The (110) surface plane of CsCrP2O7 (space group P21/c) (top layer O, then CsO and Cs) was studied in r2SCAN+U, where its moment within spheres of topmost atoms (Cr) equals 2.36 μB.